Task: estimate the transition-state theory on r2SCAN+rVV10 result for the reaction Mo(MeCp)(CO)2(NO) → O* + C8H7MoNO2* (Mo(MeCp)(CO)2(NO) = dicarbonyl(methylcyclopentadienyl)(nitrosyl)molybdenum) at a full inhibitor layer of acetic acid (bound by AcOH → C2H3O2* + ½ H2; 5.6 per nm²), less one molecule per cell, on bare TiN(100) (1.78 nm² cell, gas at 10 Pa) (remark: not checked against measurements; with estimated vibrations).
Answer: log10 γ (γ = reaction probability per collision) at 250 °C -0.1

Task: estimate the transition-state theory on rev-vdW-DF2//r2SCAN+rVV10 result for the reaction Mo(C6H6)2 → C12H11Mo* + H* (by C-H scission) at a full inhibitor layer of bis(dimethylamino)dimethylsilane (bound by SiMe2(NMe2)2 → SiC6H17N2* + ½ H2; 2.0 per nm²), less one molecule per cell, on bare molybdenum(110) (surface cell area 1.54 nm², p = 10 Pa) (remark: not checked against measurements; a structure isn't fully relaxed; an unconfirmed saddle; its electronic state is in doubt; the inhibitors move aside, over an unknown barrier; with estimated vibrations).
Answer: log10 γ (γ = reaction probability per collision) at 250 °C 0.0